Calculated properties

Σ9(114) grain boundary in Cu with its tight atom taken out, in a 2-fold cell
functional: PET-MAD (a learned potential)
GB excess volume: 0.285 angstrom

Σ = 9 (221) grain boundary in Cu with solute S in interstitial void 3
functional: r²SCAN
GB excess volume: 1.01 angstrom
specific grain boundary resistance: 0.7776 fΩ m²